First-principles data

- ordered AlSb$_{0.75}$As$_{0.25}$ (space group P-43m), Ti replacing Al (TiAl), ordered alloy: DFT-HSE06 (remark: spin-orbit coupling matters here, and is left out; less sure for a partly filled d or f shell; this method missed its lab check) transition level above valence band (+1/0) 0.15 eV, transition level below conduction band (+1/0) 1.27 eV, transition level above valence band (0/-1) 1.04 eV, transition level below conduction band (0/-1) 0.38 eV
- monoclinic HfO2 (space group P21/c), S on O's site next to Y on Hf's site, in its lowest form at each charge: DFT-HSE06 (remark: not checked against measurements) transition level above valence band (+1/-1) 2.33 eV, pressure coefficient of the transition level's height above the valence band (+1/-1) -19 meV/GPa, pressure coefficient of the transition level's depth below the conduction band (+1/-1) 19 meV/GPa
- wurtzite GaN (space group P63mc), B on Ga's site next to a vacancy of Ga, in its lowest form at each charge: DD-r²SCAN (remark: not checked against measurements) transition level above valence band (-1/-2) 2.18 eV, pressure coefficient of the transition level's height above the valence band (-1/-2) 4 meV/GPa, pressure coefficient of the transition level's depth below the conduction band (-1/-2) 34 meV/GPa
- 4H-silicon carbide, Cl-H pair (Cl$_\text{C}$–H$_\text{i}$), at the h site of C, total magnetic moment 1 μ_B for q = +1 and 0 μ_B for q = 0, metastable configuration for q = +1: DFT-HSE06 transition level above valence band (+1/0) 2.54 eV, transition level below conduction band (+1/0) 0.60 eV
- ordered Mg$_{0.75}$Cd$_{0.25}$Te (space group P-43m), P replacing Mg (PMg), ordered alloy: r²SCAN+rVV10 with HSE06 band edges (remark: spin-orbit coupling matters here, and is left out; the host's gap may be too narrow) transition level above valence band (+1/0) 1.55 eV, transition level below conduction band (+1/0) 1.20 eV, transition level above valence band (0/-1) 2.00 eV, transition level below conduction band (0/-1) 0.75 eV
- anatase titanium dioxide, Fe replacing Ti (FeTi), spin magnetic moments of 4 and 5 μB in charge states 0 and -1, respectively: DFT-HSE06 transition level above valence band (0/-1) 1.11 eV, transition level below conduction band (0/-1) 2.57 eV
- Al8SbAs7 (space group F-43m), H on Sb's site, an ordered alloy: DD-RSH-CAM (remark: a charge may not be stable) transition level above valence band (0/-2) 1.71 eV, transition level below conduction band (0/-2) 0.07 eV
- hexagonal La2O3 (space group P-3m1), C on O's site, net spin 0 μB at charge +4 and 1 μB at charge +3, in a metastable form at charge +4: DFT-r2SCAN (remark: one charge is never the lowest (negative U); this method missed its lab check) transition level above valence band (+4/+3) 1.92 eV, transition level below conduction band (+4/+3) 2.30 eV